Compound; Space group; System; Theory; Remark; Result; experiment
Cd6Hg2PS7; Imm2; widely separated impurity pair; r²SCAN+D3(BJ)-ATM; -; "computed largest eigenvalue gap in the neighborhood of the Fermi level 0.872 eV; computed energy gap between occupied and unoccupied states 0.000 eV"; -
InGa2Al2BAs6; Cm; -; PET-OMAD-S (machine-learned potential); -; "VRH shear modulus G 33.65 GPa; Hill-averaged Young's modulus 86.76 GPa; maximum zone-centre vibrational frequency of the computational cell 573.5 1/cm; energy of mixing ΔE_mix (reference states: Ga3Al2BAs6 and In3Al2BAs6, both in space group Cm) 3.230 meV atom⁻¹; ν_H 0.289; Vickers hardness H_V from an empirical formula 5.081 GPa"; -
Pb3O4; P42/mbc; -; WC; doubtful: it includes the strain energy of another functional's geometry; formation energy per atom -1.01 eV/atom; formation enthalpy -734.7 kJ/mol (tetragonal, 298 K)
calcium titanate-type MgAl2O4; -; Te on the Al site, 1 out of 12; r2SCAN; -; net spin magnetisation per cell 1 Bohr magnetons; -
Hf3TiBr10I2; Cm; -; r2SCAN; -; computed bandgap 0.26 eV; -
ordered RbCl0.75Br0.25; I4/mmm; Ba on the Rb site (next to 2 Br and 4 Cl), 1 out of 16; r²SCAN+D4; doubtful; "net spin magnetisation per cell 0.236 Bohr magnetons; maximum spin magnetic moment on a single atom 0.050 Bohr magnetons"; -
Bi3Se4; R-3m; Ca on the Bi site (site 2 of 2), 1 out of 12; BEEF-vdW; -; density of states N(E) averaged over approximately E_F ± 0.4 eV 0.311 states/eV per atom; -
Ni7LiCu4; Pmm2; -; MACE-MPA-0 (machine-learned potential); -; cell volume per atom 11.3 Å³/atom; -
In3P2As; Pm; neutral In interstitial, 24-atom cell, from the pure elements; MS1; doubtful: it includes the strain energy of another functional's geometry; E_f 3.63 eV; -
MnFe7; Cmmm; (010) face, slab thickness = 9.8 Å; PBEsol; doubtful; surface energy σ 2.89 J m⁻²; -
B2 W0.5Mo0.5; -; neutral missing Mo atom, supercell of 32 atoms, under molybdenum-rich conditions; PBEsol+SOC; doubtful; E_f 3.38 eV; -
Sc4AuSe3; P2/c; (110) face, slab thickness = 9.8 Å; PBEsol; -; density of states N(E) averaged over approximately E_F ± 0.2 eV 0.792 states/eV per atom; -
ilmenite-type ZnGeO3; R-3; -; r2SCAN; -; formation energy per atom -1.76 eV/atom; -
Cd4STe3; P-43m; -; HSE06; -; "length of lattice vector a 6.393 Å; theoretical density 5.494 g/cm³; mean distance to the closest neighbouring atom 2.688 Å; mean separation ⟨d⟩ between cadmium and its 4 closest neighbors 2.771 Å"; -
Rb2ReBr6; Fm-3m; -; r2SCAN; not the ground state; maximum spin magnetic moment on a single atom 2.203 Bohr magnetons; -
Cr3GaC2; P63/mmc; neutral Ga antisite on the Cr site (6-fold site), 48-atom cell, μ_i = μ_i(pure element); PET-OMat-S (machine-learned potential); -; E_f 3.68 eV; -
BaCu2Al3; P6/mmm; neutral Al interstitial, 36-atom cell, from the pure elements; r2SCAN; doubtful: a label or description may not fit the structure that was computed; E_f 1.67 eV; -
Zr3MoZn2; Cmmm; -; HSE06; -; formation energy per atom -0.21 eV/atom; -
ordered Ta0.75Nb0.25Co2; P-4m2; Zr on the Ta site (next to 12 Co and 4 Ta), 1 out of 6; PET-OMat-S (machine-learned potential); -; energy of substitution -0.18 eV; -
La3Rh2PtSn3; P31m; neutral missing Sn atom, 27-atom cell, μ_i = μ_i(pure element); rSCAN; doubtful: it includes the strain energy of another functional's geometry; E_f 2.17 eV; -
KPrS2; R-3m; -; r²SCAN+SOC; doubtful: the cells may be in different spin or electronic states, so their differences needn't come from the stated change; density of states N(E) averaged over approximately E_F ± 0.4 eV 0.720 states/eV per atom; -
Ir7Zn; Fm-3m; neutral Ir-on-Zn antisite, 32-atom cell, Ir-rich; PBEsol; doubtful; E_f 0.16 eV; -
Ti6Al2P; P-62m; neutral Ti vacancy (14-fold site), 54-atom cell; PBEsol; -; density of states N(E) averaged over approximately E_F ± 0.4 eV 1.003 states/eV per atom; -
SrPtAuSn2; P4/nmm; (100) surface, 4.7 Å film; TASK; -; computed bandgap 0.00 eV; -